Calculated properties

Compound  Symmetry  System  Functional  Remark  Result
rutile GeO2  P4_2/mnm  Hg atom occupying a Ge lattice site (Hg_Ge), charge +1, spin 1/2, about D2h symmetry, nucleus: Ge with 6 O at 1.86 to 1.94 Å, 3.49 Å from the atom with the most spin, mean of 4 alike  HSE06  the isotropic part lacks core polarization  isotropic ⁷³Ge hyperfine coupling a 0.56 MHz; axial ⁷³Ge hyperfine coupling b (A∥ = a + 2b) -0.06 MHz
bilayer of ZrSSe (Se-Zr-S from the bottom) on ZrSSe (S-Zr-Se from the bottom) in AbC CbA stacking  -  stacking sequence read from the bottom up, capital letters denote anions  r2SCAN+rVV10  not checked against measurements  energy relative to AbC AcB stacking 69.60 meV per unit cell; interlayer spacing between the facing atomic planes 3.716 Å